compound & symmetry & method & result \\
\hline
Au4Zn4Sn & I4/m & r2SCAN & number of electrons in occupied 5d states per Au atom 9.8; DOS-weighted average of E − E_F over occupied Au 5d states -4.88 eV; number of electrons in occupied 3d states per Zn atom 10; DOS-weighted average of E − E_F over occupied Zn 3d states -7.85 eV; number of electrons in occupied 5s states per Sn atom 1.9; DOS-weighted average of E − E_F over occupied Sn 5s states -6.89 eV \\
orthorhombic LaCu5Au7 & Imm2, orthorhombic & r2SCAN & real relative permittivity (n² − k²) at 633 nm -11; imaginary relative permittivity (2nk) at 633 nm 14 \\
monoclinic Ca4FeO5 & C2/m, monoclinic & r²SCAN+U & calculated energy band gap 2.95 eV \\
Y8Sn3Te4Se & R-3m & r²SCAN+rVV10 & yttrium 4d density of states at the Fermi energy per eV per yttrium atom 0.41; tin 5s density of states at the Fermi energy per eV per tin atom 0.002; tin 5p density of states at the Fermi energy per eV per tin atom 0.10; tellurium 5s density of states at the Fermi energy per eV per tellurium atom 0.002; tellurium 5p density of states at the Fermi energy per eV per tellurium atom 0.055; selenium 4p density of states at the Fermi energy per eV per selenium atom 0.040 \\
Ag5Au2Zn5 & C2/m & r2SCAN & silver 4d density of states at the Fermi energy per eV per silver atom 0.035; gold 5d density of states at the Fermi energy per eV per gold atom 0.055; zinc 3d density of states at the Fermi energy per eV per zinc atom 0.005 \\
HfNb4Sb4 & I4/m & r2SCAN & real relative permittivity (n² − k²) at 633 nm 4.3; imaginary relative permittivity (2nk) at 633 nm 20 \\
monoclinic Cs2Li2GeCl6 & C2/m, monoclinic & r²SCAN+rVV10 & Li–Cl nearest-neighbor distance 2.23 Å; Ge–Cl nearest-neighbor distance 2.65 Å; Cs–Cl nearest-neighbor distance 3.48 Å \\
orthorhombic Nb5VRu6 & Immm, orthorhombic & r2SCAN & DOS at the Fermi level 0.62 per eV per atom \\
tetragonal Pd4Pt4Cu & I4/mmm, tetragonal & r2SCAN & reflectance at a wavelength of 450 nm 66 %; reflectance at a wavelength of 550 nm 71 %; reflectance at a wavelength of 633 nm 74 %; reflectance at a wavelength of 650 nm 74 % \\
Cs2SnO12H6 & P-3 & r²SCAN+rVV10 & G 14.6 GPa; Young's modulus 37.7 GPa; Poisson's ratio 0.29; D_calc 3.93 g/cm^3; bulk modulus B 28.4 GPa; A_U 0.50 \\
rhombohedral SrNi2Zn & R3m, rhombohedral & r2SCAN & strontium 4d density of states at the Fermi energy per eV per strontium atom 0.36; nickel 3d density of states at the Fermi energy per eV per nickel atom 0.98; zinc 3d density of states at the Fermi energy per eV per zinc atom 0.015 \\
orthorhombic In5As3Se3 & Pmm2, orthorhombic & r²SCAN+rVV10 shifted to the HSE06 gap & n_a(589 nm) 3.17; refractive index for 589 nm light polarised parallel to the b-axis 3.28; refractive index for 589 nm light polarised parallel to the c-axis 3.30 \\
trigonal CdNpTiO6 & P-31c, trigonal & r²SCAN+U & spontaneous magnetization 0.099 T \\
trigonal AgCdAlF6 & P-31c, trigonal & r²SCAN shifted to the HSE06 gap & long-wavelength index of refraction 1.49; clamped-ion dielectric permittivity ε(∞) 2.22; refractive index at a wavelength of 589 nm 1.50; birefringence Δn at long wavelengths 0.022; birefringence value (Δn) at λ = 589 nm 0.023; Abbe number (ν_d) 68 \\
monoclinic NaLi3Pa2Se6 & C2/m, monoclinic & r²SCAN shifted to the HSE06 gap & calculated absorption edge offset above E_g 0.07 eV; direct absorption onset at α = 10 μm⁻¹ 3.98 eV; α_direct at λ = 589 nm 2.8 per μm; η_max of an ideal 0.5 μm thick solar cell (direct transitions only) 19.2 % \\
hexagonal ZrFeSb & P63mc, hexagonal & r2SCAN & single-crystal elastic constant C11 208 GPa; single-crystal elastic constant C12 82.4 GPa; single-crystal elastic constant C13 71.5 GPa; single-crystal elastic constant C33 140 GPa; single-crystal elastic constant C44 69.3 GPa \\